{"formula": "hexagonal Nb3TiSi2Sn2", "sg": "#187", "xc": "AM05", "remark": "doubtful: it includes the strain energy of another functional's geometry", "E_form [eV/atom]": -0.30}
{"formula": "triclinic ordered BaPdSe0.5S1.5", "sg": "#2", "xc": "HSE12", "remark": "doubtful: it includes the strain energy of another functional's geometry", "relative energy vs. Pm ordering [meV/atom]": -3.696}
{"formula": "tetragonal Ta2TiWCo8", "sg": "#115", "case": "at 8 gigapascals", "xc": "vdW-DF", "total magnetic moment per atom [μ_B/atom]": 0.22}
{"formula": "monoclinic C8H6Se2", "sg": "#14", "case": "at 1.5 gigapascals", "xc": "r2SCAN+D3(BJ)", "atomic volume [A^3/atom]": 10.9}
{"formula": "cubic Nb6AlPb", "sg": "#200", "xc": "PET-MAD-S 1.6 (machine-learned potential)", "B_0 [GPa]": 135}
{"formula": "tetragonal Sc4TaCd5", "sg": "#123", "xc": "GGA-PBEsol", "remark": "without LO-TO splitting", "top zone-centre optical mode [cm^-1]": 202}
{"formula": "MgLa2Cu3Al4", "sg": "P-4m2", "case": "-3.6% biaxial strain in the (100) plane", "xc": "PET-OMat-S (machine-learned potential)", "total energy per atom referenced to zero strain [meV/atom]": 20.67, "direction-averaged in-plane stress σ_ip (positive for tension) [GPa]": -4.996}
{"formula": "V3Cr2C2N3", "sg": "R3m", "xc": "N12", "total magnetic moment per atom [μ_B/atom]": 0.44}